Calculated properties

optB88-vdW//r2SCAN+rVV10 run on amorphous Si3N4 surface with 4.3 NH2 nm⁻² and 4.3 NH nm⁻², reaction [CHO2]* + MoO2Cl2 → Cl* + [CHO2]MoO2Cl at a full inhibitor layer of HCOOH (bound by HCOOH + NH2* → CHO2* + NH3; 4.3 per nm²), less one molecule per cell,, simulation cell cross-section 1.16 nm² (remark: not checked against measurements; an unconfirmed saddle; its edge-sharing tetrahedra may be unusually reactive; one patch of a glass that a learned potential made; the slab has a lower form) finished: transition-state energy (relative to the separated reactants) = 0.55 eV, activation barrier (from the adsorbed state) = 1.64 eV